Simulation summary

* gas-phase insertion Pt(MeCp)(CH3)3 + SiHCl → Pt(SiHClCH3)(MeCp)(CH3)2: ωB97M-V//ωB97X-D3(BJ) (remark: this method missed its lab check on activation energies) Δ‡H at 298 K (singlet PES, referenced to separated reactants) 17.4 kJ/mol
* gas-phase protolysis Sb(N(CH3)2)3 + CH3OH → Sb(N(CH3)2)2(CH3O) + HN(CH3)2: PW6B95-D3(BJ)//ωB97X-D3(BJ) (remark: the same calculation in ωB97M-V missed its lab check on activation energies) Δ‡H at 298 K (singlet PES, referenced to separated reactants) 14.2 kJ/mol
* the gas-phase ligand exchange SiHCl3 + In(CH3)3 → SiCl3CH3 + InH(CH3)2: r²SCAN-D4//ωB97X-D3(BJ) (remark: not checked against measurements) Δ‡H at 298 K (singlet PES, referenced to separated reactants) 80.0 kJ/mol
* the gas-phase ligand exchange MoOCl4 + GeH4 → MoH(O)Cl3 + GeH3Cl: ωB97M-V//ωB97X-D3(BJ) (remark: not checked against measurements) Δ‡H at 298 K (singlet PES, referenced to separated reactants) 85.1 kJ/mol
* the gas-phase protolysis RhCl3 + HN(CH3)2 → Rh(N(CH3)2)Cl2 + HCl: ωB97M-V//ωB97X-D3(BJ) (remark: this method missed its lab check on activation energies; the saddle lies below the separated products; a ground state's spin is unsure) Δ‡H at 298 K (singlet PES, referenced to separated reactants) -51.3 kJ/mol
* gas-phase ligand exchange Cu(iPr-amd) + SiCl4 → CuCl + SiCl3N(C(CH3)(NCH(CH3)2))(CH(CH3)2), iPr-amd: N,N'-diisopropylacetamidinate: r²SCAN-D4//ωB97X-D3(BJ) (remark: not checked against measurements) Δ‡H at 298 K (singlet PES, referenced to separated reactants) -10.8 kJ/mol
* gas-phase ligand exchange between MoOCl3 and Zn(C2H5)2 to form MoO(C2H5)Cl2 and Zn(C2H5)Cl: r²SCAN-D4//ωB97X-D3(BJ) (remark: not checked against measurements; a lower saddle may exist) enthalpy of activation at 298 K (doublet pathway, from separated reactants) -18.4 kJ/mol
* the gas-phase reaction MoH2Cp2 + Si(OCH3)(OSiH3)3 → MoH(CH3O)Cp2 + SiH(OSiH3)3, second reactant: a molecular model of a methoxy group; surface modeled: silica: ωB97M-V//ωB97X-D3(BJ) (remark: not checked against measurements) Δ‡H at 298 K (singlet PES, referenced to separated reactants) 175.7 kJ/mol